First-principles data

r²SCAN+rVV10 run on cubic RbAu (110)/tetragonal CuGaS2 (101) finished: work of separation = 0.873 J m⁻², closest atomic contact across the interface = 2.44 angstrom, interface dipole = -2.96 eV
r²SCAN+rVV10 run on two-layer KC2H3O3 finished: work of separation = 0.210 J m⁻², shear stiffness per unit area = 18.4 GPa/nm, vertical distance between the layers' facing surface atoms = 0.422 angstrom
r²SCAN+rVV10 with HSE06 band edges run on vertical PtS2/MoS2 heterostructure of monolayers finished: conduction-band offset (top layer minus the bottom layer) = -0.0994 eV
r²SCAN+rVV10 run on cubic TmAu (110)/rhombohedral BaTiO3 (11-20) (remark: this method failed a lab check: work of separation) finished: work of separation = 1.80 J m⁻²